Simulation summary

fluorinated α-Al2O3(0001), with 15.3 F per nm², ligand transfer F* + AlCl(CH3)2 → Cl* + AlF(CH3)2, which hands Cl to a top Al atom (originally bonded to 3 O and 3 F; already with 1 Cl in place of as many F), 1.37 nm² cell by rev-vdW-DF2//r²SCAN+rVV10 (remark: not checked against measurements; a surface atom is also pulled from its site; the product has a lower form) => reaction energy (from the separated reactants to the separated products) 1.76 eV, desorption energy of the gaseous product 1.36 eV
Si(001)-(2×1):H surface, apart from the reacting sites, reaction SiH2CH3* + H* → SiH2* + CH4(g) (elimination from an adsorbed fragment; the group's CH3 leaves with the other site's H) at the two atoms of one dimer (Ge-SiH2CH3 and Ge-H), cell cross-section 2.36 nm² parallel to the surface by ωB97M-V//r²SCAN+rVV10 (remark: not checked against measurements) => reaction energy (to the separated products, at the best site found) 1.15 eV
elementary step HF* → F* + H* on the Si-terminated (011) facet of IrSi (indexed in the cell with b < a < c) by optB88-vdW//rev-vdW-DF2 (remark: not checked against measurements) => reaction energy (each species adsorbed separately) -1.64 eV
Al(C₂H₅)I₂_ads → Al(C₂H₅)I_ads + I_ads on aluminum-terminated Al₃Ti(110) by r²SCAN+rVV10//rev-vdW-DF2 (remark: this method puts whole depositions too far uphill) => reaction energy (each species adsorbed separately) 0.01 eV
Ru(0001) (clean surface), reaction acetone → C3H5O* + H* (by C-H scission), cell footprint 1.01 nm² by r²SCAN+rVV10 (remark: not checked against measurements) => reaction energy (from the separated reactants to the adsorbed products, with the surface annealed) -1.96 eV
Mo(110) (clean surface), reaction Mo(cht)(CO)3 → Mo(cht)(CO)2* + CO* (Mo(cht)(CO)3 = tricarbonyl(cycloheptatriene)molybdenum) at a full inhibitor layer of butanethiol (bound by BuSH → C4H9S* + ½ H2; 5.9 per nm²), less one molecule per cell,, cell footprint 1.54 nm² by r²SCAN+rVV10 (remark: not checked against measurements; a spectator ligand has slipped on or left its metal; other bonds change too; the inhibitors move aside, over an unknown barrier) => reaction energy (from the separated reactants to the adsorbed products) -0.56 eV
methylated amorphous SiO2 (a model of SiOCH), with 2.8 Si-CH3 and 1.4 OH per nm², reaction O-H* + Ge2H6 → O-GeH3* + GeH4, 1.45 nm² cell by rev-vdW-DF2//r²SCAN+rVV10 (remark: not checked against measurements; one patch of a glass that a learned potential made; the slab may have a lower form) => reaction energy (from the separated reactants to the adsorbed products) -0.35 eV, reaction energy (from the separated reactants to the separated products) -0.05 eV, desorption energy of the gaseous product 0.30 eV
elementary step Al(Me-AMD)I* → Al(Me-AMD)* + I* over the Al–Ni-terminated (110) surface of NiAl, Me-amd: N,N'-dimethylacetamidinate by rev-vdW-DF2 (remark: this method puts whole depositions too far uphill) => reaction energy (each species adsorbed separately) 0.01 eV
the reaction AlH3I* → AlH2I* + H* on Al-terminated γ-TiAl(110) by RPBE//rev-vdW-DF2 (remark: this method puts whole depositions too far uphill; a bond is so stretched that an adsorbate may be little more than its pieces) => reaction energy (each species adsorbed separately) -0.22 eV
reaction SiOC(CH3)(CHC(CH3)(O))* → acac* + Si* on Co/Si-terminated CoSi(100), acac: acetylacetonate by RPBE//rev-vdW-DF2 (remark: not checked against measurements) => reaction energy (each species adsorbed separately) 0.03 eV
SiHI₂(ads) → SiHI(ads) + I(ads) on Si-terminated tetragonal MoSi₂(112) by r²SCAN+rVV10//rev-vdW-DF2 (remark: not checked against measurements) => reaction energy (each species adsorbed separately) -0.57 eV
the reaction TaBr* → Ta* + Br* on N-terminated ε-TaN(10-11) by RPBE//rev-vdW-DF2 (remark: this method puts whole depositions too far uphill) => reaction energy (each species adsorbed separately) 0.69 eV
clean GaN(10-10), reaction Mg (adatom) + Ga (top layer) → Mg (top layer) + Ga (adatom) (an adatom's exchange into the top layer), 1.32 nm² cell by rev-vdW-DF2//r²SCAN+rVV10 (remark: not checked against measurements) => reaction energy -0.99 eV
Si(001) 2×1 surface without co-adsorbates, reaction GeH2* → Ge* + H2(g) (elimination from an adsorbed fragment; the group's H leaves with one of its own H atoms) bridging neighbouring atoms of two dimers in one row (Si and Si), cell cross-section 2.36 nm² parallel to the surface by HSE06-D3(BJ)//r²SCAN+rVV10 (remark: not checked against measurements; a state with two lone dangling bonds may have a lower, spin-polarized form) => reaction energy (to the separated products) 0.67 eV, reaction energy (to the adsorbed products, before desorption) 1.19 eV
elementary step Mo(NH₂)I₂* → Mo(HI)(NH)I* on β-Mo₂N(001) with Mo/N termination by r²SCAN+rVV10//rev-vdW-DF2 (remark: this method puts whole depositions too far uphill; the program warned about an electronic state) => reaction energy (each species adsorbed separately) 2.46 eV
amorphous HfO₂ surface bearing 6.7 OH groups per nm², reaction O-H* + O-Hf(NEtMe)3* → (O)2Hf(NEtMe)2* + HNEtMe (later ligand exchange; following O-H* + Hf(NEtMe)4 → O-Hf(NEtMe)3* + HNEtMe; the grafted Hf is bonded to two O and one OH of the surface), cell cross-section 1.19 nm² parallel to the surface by HSE06-D3(BJ)//r²SCAN+rVV10 (remark: not checked against measurements; one patch of a glass that a learned potential made; other bonds change too) => reaction energy (to the separated products) 0.94 eV, desorption energy of the gaseous product 1.12 eV
hydrogenated amorphous silicon carbon nitride (SiCN:H) with 39 at.% H (model composition Si₃₆N₂₂C₂₈H₅₄), reaction Si-C + HBr → Si-Br + H-C of one molecule with one Si-C bond, at a typical Si–C linkage of 1.89 Å, target Si bonded to 3 N and 1 C, leaving C to 2 H and 2 Si, with Si–C–X angles of 107°, 110° and 115° by rev-vdW-DF2 on r²SCAN+rVV10 geometries (remark: the same calculation in r2SCAN+rVV10 missed its lab check on reaction energies; the glass is a bond-switching model; the molecule splits at another bond first) => reaction energy (from the free gas and the empty glass, negative if favourable) 0.70 eV
reaction AlCpCl2* → AlCl2* + (Cp)* on Al/Ir-terminated IrAl(110) by RPBE//rev-vdW-DF2 (remark: this method puts whole depositions too far uphill) => reaction energy (each species adsorbed separately) -0.14 eV
SiCl₃F_ads → SiCl₃_ads + F_ads on silicon-terminated TiSi₂(111) with the C54 structure by rev-vdW-DF2 (remark: not checked against measurements) => reaction energy (each species adsorbed separately) -0.38 eV
the reaction RhF6* + AlCl2* → RhF5* + AlCl2F* on Al/Rh-terminated RhAl(110) by r²SCAN+rVV10//rev-vdW-DF2 (remark: this method puts whole depositions too far uphill) => reaction energy (each species adsorbed separately) -4.23 eV
Al(CH₃)* + H* → Al* + CH₄* on the Al-terminated RuAl(100) surface by optB88-vdW//rev-vdW-DF2 (remark: this method puts whole depositions too far uphill) => reaction energy (each species adsorbed separately) -0.21 eV
bare Co(0001), reaction [C6H5N]H* + MoO2Cl2 → [C6H5N]MoO2Cl* + HCl at a full inhibitor layer of aniline (bound by aniline → C6H6N* + ½ H2; 2.0 per nm²), 1.47 nm² cell by optB88-vdW//r²SCAN+rVV10 (remark: not checked against measurements) => reaction energy (from the separated reactants to the adsorbed products) -1.67 eV
W(110) with 3.5×10¹⁴ Cl/cm² on its terrace, etch step *WO + *Cl → WOCl(g) (the W is an adatom, and takes Cl from the terrace), simulation cell with a 1.13 nm² cross-section parallel to the surface by rev-vdW-DF2//r²SCAN+rVV10 (remark: not checked against measurements; the open-shell product is less sure) => reaction energy (to the separated products) 5.85 eV, desorption energy of the gaseous product 6.54 eV, desorption energy of the gaseous product (from its lowest adsorbed form found) 6.67 eV
CCHCHCCCHO(a) → CCHCHCCCO(a) + H(a) on the Rh(211) facet by r²SCAN+rVV10//rev-vdW-DF2 (remark: not checked against measurements; the slab's lower magnetic state isn't used) => reaction energy (each species adsorbed separately) -0.07 eV